Simulation summary

InHf₅ [P-62m], zirconium-for-hafnium substitution (next to 10 Hf and 2 In), substituted fraction x = 1/30 by HSE06 → substitution energy -0.1 eV
Ag2ZnAsSe2S2 [C2] by PET-MAD-S 1.6 (machine-learned potential) → bulk modulus 53 GPa
Au₂MnMg, (110)-oriented slab, around 9 angstroms thick, outermost magnesium swapped out for zinc by r2SCAN → maximum local spin moment 4.511 μB
TaTlSe₃ [Pnma], (0 1 0) surface, thickness t = 7.2 Å by r2SCAN → computed E_g^dir 1.860 eV
Zr₄NS [I4₁md], (1 1 0) surface, thickness t = 8.4 Å by r2SCAN → electron work function 3.1 eV
GeSi₆ [I4₁/amd], gallium-for-silicon substitution (site 1 of 3), with 1.67% gallium by HSE06 → computed widest gap in the density of states around E_F 0.897 eV, computed highest occupied to lowest unoccupied eigenvalue gap 0.000 eV
wolframite-type TaGaO₄, (0 1 0) surface, thickness t = 5.6 Å by r2SCAN (remark: doubtful: the cells may differ in a second way, such as a distortion that only some of them made, so their differences needn't come from the stated change) → E_vac − E_VBM 7.8 eV
RhTlFr₂F₆ [Fm-3m], lead-for-thallium substitution, substituted fraction x = 1/4 by HSE06 → computed widest gap in the density of states around E_F 2.498 eV, computed highest occupied to lowest unoccupied eigenvalue gap 0.000 eV, total magnetic moment per cell 1 μB, maximum local spin moment 0.253 μB
PbCs₂Cl₂At₂ [I4/mmm], (1 0 0) surface, thickness t = 8.5 Å by r2SCAN → specific surface energy 0.2 J m⁻²
ZnLiFrPo₂ [I-4m2] by r2SCAN → computed widest gap in the density of states around E_F 1.029 eV, computed highest occupied to lowest unoccupied eigenvalue gap 1.029 eV
BeTlCl3 [C2/m], (110) surface, 6.8 Å film by r2SCAN+rVV10 → E_vac − E_VBM 7.1 eV
Ag2Cu2TiS4 [I-42m], Sb substituting for S, 1 in 16 by WC (remark: doubtful) → total magnetic moment per cell 0.048 μB, maximum local spin moment 0.006 μB
Sn₆As₂Se₃S [P-1], neutral vacant selenium site (site 2 of 2), 36 atoms/cell by PBEsol → D(E) averaged from about 0.4 eV below to about 0.4 eV above E_F 0.347 states/eV per atom
SnBiSbTe4, Pb substituting for Bi in a sheet, 1 in 4 by PBEsol → electron work function 5.1 eV
WO₃ [Pm-3m] by HISS → computed widest gap in the density of states around E_F 2.336 eV, computed highest occupied to lowest unoccupied eigenvalue gap 2.336 eV; vs observed: WO3 (phase not stated): band gap 2.8 eV (indirect, approximate)
Zn₅Hf₄Sc [P4/mmm], (1 1 0) surface, thickness t = 6.9 Å by PBEsol → specific surface energy 1.8 J m⁻²
HfTe₂Cl₂ [C2/m] by r2SCAN+D3(BJ) → mean Te NN distance 2.760 Å
WMoS3Se [Cm], sheet, 3 layers by r2SCAN+D3(BJ) → cleaving energy 0.5 J m⁻²
Sn₇Pd₄Sr₃ [P-1] by r2SCAN → D(E) averaged from about 0.4 eV below to about 0.4 eV above E_F 0.422 states/eV per atom
ZrIn₂Cl₆ [C2/m], (0 0 1) surface, thickness t = 5.7 Å by r2SCAN → CBM depth below vacuum 4.0 eV
Hf4SSe6Te [Cm], sheet, 1 layer by vdW-DF2 → E_vac − E_VBM 5.5 eV
Cu₂UP₂ [P-3m1], (11-20) surface, thickness t = 5.8 Å by PBEsol (remark: doubtful) → D(E) averaged from about 0.2 eV below to about 0.2 eV above E_F 0.993 states/eV per atom, maximum local spin moment 1.996 μB
Al₃Au₂Ba [C2/m] by PET-OMat-S (machine-learned potential) → VRH shear modulus G 20.65 GPa, Young's modulus (Voigt–Reuss–Hill average) 55.21 GPa, Poisson's ratio (Hill) 0.337, aggregate compressional wave velocity V_P 3.355 km/s, speed of sound (shear waves, polycrystal) 1.665 km/s, Debye temperature (elastic) 196.3 K
TaSi₆C₇ [R3m] by PBEsol+SOC (remark: doubtful: the average over energy may be far from the value at the Fermi level itself, and can even change the other way) → D(E) averaged from about 0.4 eV below to about 0.4 eV above E_F 0.157 states/eV per atom
Ni₂Pt₆Nb, (100)-oriented slab, film thickness ~11 Å, plane indexed on the ordered lattice, Au replacing the outermost Pt atoms by HSE06 → computed VBM–CBM gap 0.0 eV
Al₄GaAs₅ [I-4m2], (1 0 0) surface, thickness t = 4.0 Å by HSE06 → computed VBM–CBM gap 2.6 eV
Hf3Zr3TiN7 [I4mm] by optB86b-vdW → D(E) averaged from about 0.4 eV below to about 0.4 eV above E_F 0.348 states/eV per atom
Zr4CoAg [P4/mcc], Hf substituting for Zr, 1 in 16 by HSE06 → substitution energy 0.0 eV
zincblende BP [F-43m], (1 1 0) surface, thickness t = 14.4 Å by HSE06 → E_vac − E_VBM 6.0 eV
AgNiPt₂, (11-20)-oriented slab, around 8 angstroms thick, outermost silver swapped out for copper by PBEsol → D(E) averaged from about 0.2 eV below to about 0.2 eV above E_F 1.389 states/eV per atom, spin polarisation of the electronic states near the Fermi level -50.45 %, maximum local spin moment 0.908 μB
HgCdGeSe₄ [I-4], neutral cadmium on the mercury site, 35 atoms/cell by r2SCAN → computed widest gap in the density of states around E_F 1.186 eV, computed highest occupied to lowest unoccupied eigenvalue gap 1.186 eV
Ga₂In₆Te₃Se₅ [P3m1], neutral vacant indium site (site 4 of 6), 48-atom simulation cell, with respect to the elemental phases by SCAN+rVV10 (remark: doubtful: it includes the strain energy of another functional's geometry) → ΔE_f 2.2 eV